Relaxed structures from a DFT study of an O vacancy near the interface of Si2N2O on Si(001)

They can include metastable forms and reference structures, such as a clean host or a free molecule. Learned potentials proposed many of the starting structures, and made any amorphous part.

A periodic cell (H16N100O49Si322), relaxed in HSE06:
487
Lattice="11.5491 11.5491 0 -11.5491 11.5491 0 -0.0578 0.2343 28.0609" pbc="T T T"
O -4.213 7.486 0.094
O 7.336 7.478 0.097
N -0.217 11.78 0.162
N 11.314 11.769 0.161
N -8.05 14.867 0.369
N 3.504 14.881 0.372
Si -2.065 3.897 0.716
Si -5.002 11.495 0.674
Si 6.524 11.487 0.65
Si -2.046 15.457 0.726
Si -5.673 7.633 0.859
Si 5.882 7.617 0.875
Si 1.349 7.746 0.917
Si -10.182 11.872 0.89
Si 1.389 11.881 0.883
Si -6.454 15.233 0.939
Si 5.102 15.241 0.938
Si 1.354 19.306 0.908
Si -1.084 7.798 1.017
Si -1.841 11.649 0.977
Si 9.69 11.646 0.975
Si -1.081 19.35 1.013
Si 2.072 4.009 1.142
Si 2.078 15.567 1.146
Si -9.662 9.8 2.04
Si 1.892 9.8 2.033
Si -1.935 5.854 2.09
Si -5.591 9.648 2.094
Si 5.953 9.646 2.089
Si 5.806 13.347 2.112
Si -5.735 13.352 2.124
Si -1.929 17.41 2.096
Si 5.586 5.699 2.201
Si 5.584 17.261 2.189
Si -2.027 2.054 2.251
Si -1.794 9.679 2.256
Si -2.017 13.606 2.253
Si -1.8 21.227 2.255
Si 1.667 2.075 2.412
Si 1.915 5.966 2.374
Si 1.673 13.628 2.41
Si 1.918 17.527 2.37
Si -7.655 9.758 3.375
Si 3.893 9.755 3.374
Si -3.912 5.811 3.453
Si -7.748 13.459 3.489
Si 3.804 13.46 3.487
Si -3.908 17.355 3.46
Si -0.082 5.766 3.603
Si -3.768 9.618 3.569
Si 7.776 9.619 3.566
Si 0.093 9.746 3.616
Si -3.919 13.538 3.597
Si 7.62 13.532 3.591
Si -0.076 17.321 3.605
Si 0.086 21.294 3.618
Si -0.193 2.039 3.743
Si 3.822 5.924 3.696
Si -0.186 13.587 3.744
Si 3.824 17.478 3.692
Si -3.882 3.932 4.898
Si -3.868 7.704 4.914
Si -0.018 7.762 4.915
Si -7.685 7.898 4.914
Si 3.862 7.896 4.915
Si -7.724 11.59 4.889
Si -3.851 11.579 4.913
Si 3.826 11.589 4.886
Si 7.696 11.578 4.912
Si -7.718 15.424 4.871
Si 3.833 15.428 4.867
Si -3.876 15.482 4.907
Si -3.871 19.254 4.913
Si -0.02 19.313 4.919
Si -0.039 0.073 5.014
Si -0.036 11.621 5.014
Si -0.075 3.94 5.054
Si -0.07 15.492 5.053
Si -2.011 3.933 6.339
Si 1.927 3.891 6.273
Si -5.782 7.804 6.299
Si -1.946 7.75 6.297
Si 1.921 7.784 6.271
Si 5.765 7.802 6.3
Si -9.626 11.619 6.297
Si -5.793 11.61 6.257
Si -1.97 11.594 6.335
Si 1.925 11.619 6.298
Si 5.755 11.609 6.257
Si 9.576 11.594 6.335
Si 1.931 15.441 6.271
Si -5.807 15.483 6.252
Si -2.004 15.483 6.342
Si 5.741 15.485 6.251
Si -1.949 19.299 6.298
Si 1.922 19.335 6.271
Si 1.938 5.826 7.611
Si 5.734 5.841 7.638
Si -5.788 13.557 7.613
Si 5.761 13.558 7.611
Si 1.94 17.375 7.61
Si 5.735 17.392 7.637
Si -1.963 5.841 7.689
Si -9.652 9.698 7.656
Si -5.787 9.724 7.666
Si -1.972 9.676 7.686
Si 1.898 9.697 7.656
Si 5.761 9.723 7.666
Si 9.576 9.676 7.686
Si -9.627 13.544 7.654
Si -1.966 13.542 7.67
Si 1.924 13.545 7.653
Si 9.581 13.543 7.668
Si -1.963 17.391 7.691
Si -0.018 2.002 8.997
Si -3.899 5.837 9.028
Si 0.01 5.802 8.98
Si 3.822 5.819 9.014
Si -7.72 9.718 9.019
Si -0.019 9.692 9.021
Si 3.829 9.717 9.02
Si -0.016 13.549 8.997
Si -7.702 13.574 8.996
Si -3.891 13.556 9.017
Si 3.848 13.573 8.995
Si 7.658 13.557 9.016
Si 0.012 17.349 8.98
Si -3.899 17.383 9.029
Si 3.823 17.369 9.013
Si -0.02 21.241 9.02
Si -3.89 9.723 9.055
Si 7.658 9.722 9.056
Si 0.008 7.723 10.322
Si 3.826 7.757 10.332
Si 0.009 19.271 10.318
Si 3.826 19.307 10.331
Si -0.015 0.096 10.363
Si -0.002 3.902 10.398
Si -3.9 7.767 10.361
Si 7.647 7.766 10.36
Si -0.015 11.643 10.365
Si -7.711 11.678 10.367
Si -3.886 11.668 10.411
Si 3.839 11.677 10.367
Si 7.662 11.669 10.41
Si -0.003 15.449 10.398
Si -7.732 15.457 10.418
Si -3.886 15.453 10.416
Si 3.819 15.457 10.416
Si 7.665 15.455 10.415
Si -1.929 7.732 11.637
Si -1.929 19.275 11.632
Si -5.827 7.732 11.705
Si 5.721 7.731 11.708
Si 1.92 7.762 11.694
Si -9.635 11.718 11.723
Si -1.931 11.656 11.73
Si 1.916 11.715 11.723
Si 9.618 11.659 11.727
Si 1.919 19.312 11.693
Si -1.931 3.901 11.764
Si 1.896 3.904 11.818
Si -5.82 11.681 11.773
Si 5.73 11.681 11.774
Si -5.816 15.436 11.793
Si -1.933 15.442 11.764
Si 5.736 15.436 11.791
Si 1.897 15.45 11.815
Si -1.914 21.204 12.939
Si -9.641 9.747 12.954
Si -5.851 9.681 12.987
Si -1.915 9.658 12.951
Si 1.91 9.745 12.954
Si 5.697 9.681 12.989
Si -1.963 5.868 13.065
Si 1.925 5.877 13.119
Si -5.804 17.372 13.116
Si -1.968 17.409 13.058
Si 1.924 17.425 13.113
Si 5.75 17.373 13.111
Si -1.885 1.989 13.176
Si -1.887 13.532 13.181
Si -9.658 13.55 13.264
Si 1.893 13.548 13.262
Si -5.827 13.565 13.255
Si 5.724 13.565 13.254
Si -3.876 9.547 14.201
Si 7.678 9.542 14.191
Si -7.774 9.703 14.338
Si 3.775 9.703 14.342
Si 0.009 9.832 14.286
Si 0.003 21.384 14.28
Si -0.046 6.007 14.402
Si -0.05 17.543 14.39
Si -3.868 5.787 14.463
Si 3.853 5.811 14.515
Si -3.814 13.493 14.524
Si 7.74 13.5 14.52
Si -3.871 17.329 14.461
Si 3.855 17.359 14.503
Si -0.028 2.051 14.695
Si -7.757 13.54 14.709
Si 3.794 13.537 14.707
Si -0.025 13.59 14.695
Si -3.885 11.37 15.589
Si 7.679 11.371 15.569
Si -3.941 7.759 15.729
Si 3.777 7.816 15.73
Si -0.002 8.016 15.687
Si -3.942 19.303 15.721
Si 3.78 19.359 15.719
Si -0.016 19.553 15.663
Si -3.726 3.904 15.897
Si 0.011 4.205 15.861
Si -7.748 11.444 15.91
Si 3.804 11.443 15.915
Si -3.733 15.445 15.898
Si 0.008 15.742 15.853
Si -0.107 23.052 15.946
Si -0.095 11.496 15.954
Si 3.813 4.009 16.088
Si 3.814 15.56 16.076
Si -1.988 8.239 16.908
Si -5.698 10.692 16.894
Si 5.869 10.688 16.865
Si -1.991 19.779 16.9
Si 1.87 7.888 17.121
Si -5.89 8.18 17.055
Si 5.664 8.174 17.053
Si 1.856 19.419 17.081
Si -2.177 11.13 17.161
Si 9.366 11.125 17.164
Si -5.649 15.216 17.234
Si 5.901 15.225 17.22
Si -1.812 4.442 17.319
Si 1.812 4.657 17.342
Si -9.715 11.109 17.261
Si 1.843 11.098 17.288
Si -1.817 15.982 17.309
Si 1.81 16.191 17.327
N 1.708 6.319 18.048
N 1.934 9.46 18.038
N -2.437 9.604 18.047
N 9.102 9.594 18.037
O 9.256 12.537 18.029
O -2.272 12.562 17.999
N 1.688 17.854 18.024
N 1.907 20.999 17.979
N 6.084 13.749 18.25
H -1.505 3.365 18.28
N -5.456 13.743 18.268
H -1.5 14.914 18.278
O -6.217 7.26 18.416
O 5.335 7.254 18.416
O 1.505 3.506 18.492
Si -1.763 6.61 18.467
O 1.527 15.036 18.481
Si -1.776 18.143 18.453
N -9.607 12.212 18.608
N 1.942 12.19 18.645
N -5.243 16.234 18.63
N 6.311 16.24 18.62
Si -5.387 12.047 18.728
Si 6.168 12.046 18.691
N -3.273 7.174 19.094
N -3.281 18.715 19.082
Si 1.729 2.209 19.426
Si 5.505 5.974 19.423
Si 1.75 13.751 19.434
Si 5.506 17.526 19.416
Si -3.232 8.867 19.476
Si 8.302 8.859 19.463
N 4.867 11.191 19.513
Si -2.698 13.008 19.485
Si 8.824 12.985 19.515
Si -4.904 14.809 19.516
Si 6.643 14.808 19.499
N -0.504 7.098 19.631
N -6.685 11.218 19.603
N -0.528 18.605 19.634
Si 1.128 6.584 19.696
Si -8.227 11.896 19.713
Si 3.351 11.894 19.702
Si 1.114 18.112 19.674
Si 1.662 21.007 19.683
Si 1.714 9.499 19.761
H -3.634 6.693 19.91
O -4.717 9.4 19.935
O 6.814 9.386 19.909
N -4.05 12.033 19.881
N 7.452 12.035 19.898
H -3.643 18.234 19.898
N 4.11 5.141 20.011
N -8.18 13.602 19.977
N 3.394 13.597 19.98
N -3.299 14.565 19.977
N 8.239 14.556 19.969
N 4.111 16.686 19.991
O 0.088 21.208 20.035
O 0.137 9.715 20.096
N 2.11 19.461 20.332
N 2.115 7.929 20.379
O -1.417 12.708 20.428
O 10.101 12.695 20.465
N -9.016 10.626 20.608
Si -0.668 8.442 20.725
Si -6.026 10.021 20.749
Si 5.482 9.989 20.691
N 2.656 10.645 20.689
Si -7.434 14.969 20.667
Si 4.125 14.972 20.667
Si -0.705 19.957 20.714
N 1.335 5.325 20.785
O -5.281 6.478 20.821
O -5.842 14.672 20.849
O 5.717 14.684 20.844
N 1.336 16.867 20.773
O -5.262 18.007 20.824
N 0.786 2.494 20.931
N -2.293 8.816 20.933
N 0.82 14.04 20.93
N -2.32 20.365 20.93
Si 2.994 17.032 21.229
Si 2.991 5.48 21.251
N -6.814 8.6 21.429
N 4.73 8.555 21.397
Si -0.721 2.054 21.596
Si -4.051 11.886 21.596
Si 7.38 11.892 21.617
Si -0.68 13.581 21.579
Si -3.092 14.798 21.69
Si 8.406 14.803 21.686
O -1.532 3.471 21.803
Si 1.328 3.903 21.781
Si 3.088 8.136 21.841
O -1.48 15.004 21.804
Si 1.337 15.457 21.782
Si 3.082 19.69 21.795
N 3.045 3.881 21.875
N 3.052 15.442 21.868
N -5.522 11.145 21.992
N 5.889 11.131 21.954
H -3.865 4.442 22.118
Si 5.905 7.433 22.094
Si -5.639 7.454 22.097
H -3.82 15.975 22.142
O -0.02 8.187 22.196
O -0.041 19.728 22.181
Si -9.13 10.779 22.282
N -2.84 10.969 22.34
Si 2.738 10.862 22.393
N 8.601 10.977 22.351
N 3.047 6.581 22.534
Si -2.855 9.288 22.475
Si 8.656 9.296 22.468
N -3.487 13.307 22.495
N 7.971 13.322 22.498
N 3.066 18.141 22.499
N -4.369 8.468 22.731
N 7.15 8.469 22.73
O -7.938 11.718 22.743
O -10.477 11.438 22.825
O 1.34 11.504 22.866
N -8.969 9.255 22.982
N 2.691 9.277 23.047
H 5.885 13.843 23.142
N -0.833 1.39 23.208
Si 4.82 11.736 23.151
Si -6.417 11.874 23.227
N -0.747 12.883 23.176
N 4.95 13.464 23.251
N 0.785 4.248 23.429
Si -2.392 12.243 23.403
Si 9.081 12.26 23.4
N -6.395 13.584 23.393
H -5.525 14.094 23.427
N 0.799 15.818 23.429
N -6.167 6.403 23.463
N 5.375 6.374 23.462
H -4.743 8.795 23.621
H 6.735 8.861 23.575
Si -0.454 8.062 23.748
Si -0.471 19.627 23.74
Si 0.788 1.081 23.885
O -3.611 6.049 23.872
N -1.81 9.125 23.912
Si 0.856 12.641 23.894
O -3.612 17.603 23.87
N -1.83 20.69 23.893
Si 3.769 5.965 23.998
N -1.031 6.493 23.952
N -9.376 13.676 23.963
N 2.194 13.714 23.976
Si 3.775 17.544 23.978
N -1.034 18.054 23.956
Si -7.702 14.146 24.303
Si 3.848 14.176 24.294
N 3.475 4.309 24.445
Si -0.249 5.088 24.416
N 3.495 15.89 24.434
Si -0.245 16.651 24.414
Si -5.031 5.975 24.617
Si -5.031 17.521 24.617
Si 2.177 20.903 24.637
Si 1.868 3.684 24.68
Si 2.185 9.34 24.672
Si 1.884 15.275 24.687
Si -2.353 5.934 24.835
N 0.882 8.184 24.837
N 5.227 11.333 24.779
N -6.134 11.357 24.822
Si -2.355 17.488 24.835
N 0.86 19.764 24.839
H -9.801 10.691 24.923
N -3.012 11.569 24.906
N 8.489 11.562 24.907
N -1.688 4.348 25.021
H 1.719 10.655 24.993
N -1.68 15.904 25.022
H -6.338 10.417 25.131
H 5.032 10.411 25.147
O 6.526 16.033 25.246
Si -2.333 10.036 25.28
Si 9.188 10.036 25.269
O -5.003 16.032 25.255
N 3.208 6.78 25.417
O -11.001 12.252 25.445
O 0.574 12.268 25.449
N 3.199 18.362 25.39
O -8.126 9.314 25.749
O -5.116 7.132 25.766
O 6.421 7.124 25.769
O 3.414 9.29 25.804
N 0.7 17.056 25.845
N 0.688 5.491 25.851
Si 1.51 6.955 25.869
Si 1.505 18.533 25.86
Si 5.39 12.511 26.023
N -7.433 13.617 25.97
N 4.137 13.659 25.959
O -3.454 9.189 26.111
O 8.079 9.182 26.106
Si -6.13 12.53 26.069
N -4.682 13.507 26.141
N 6.844 13.49 26.104
N 1.626 3.219 26.345
O -2.648 6.676 26.25
O -1.126 10.493 26.277
N -1.75 13.292 26.319
N 9.779 13.279 26.316
N 1.643 14.794 26.345
O -2.655 18.224 26.25
O -1.156 22.038 26.27
Si -1.8 3.423 26.444
Si -3.287 12.534 26.367
Si 8.24 12.527 26.364
Si -0.567 12.03 26.536
Si 10.96 12.019 26.536
Si -1.786 14.985 26.451
Si -3.853 7.71 26.603
Si -4.67 15.17 26.611
Si 6.859 15.153 26.591
Si -3.864 19.254 26.603
Si 3.529 19.505 26.649
Si 3.526 7.92 26.679
Si 2.952 13.992 27.146
Si -8.614 13.969 27.152
Si 0.789 4.398 27.257
Si 0.802 15.969 27.26
N -3.192 3.855 27.363
N 1.961 7.626 27.402
O 5.454 11.651 27.418
N -3.173 15.425 27.376
N 1.97 19.209 27.387
O -6.096 11.674 27.464
O -5.757 15.759 27.608
O 5.789 15.755 27.601
N -0.775 3.98 27.692
O -6.857 8.02 27.733
H -1.542 8.167 27.665
N -0.759 15.544 27.695
H -1.545 19.712 27.663
O 4.685 7.982 27.764
O -9.15 12.552 27.798
O 2.419 12.57 27.788
N -3.402 11.845 28.003
N 8.127 11.845 28.001
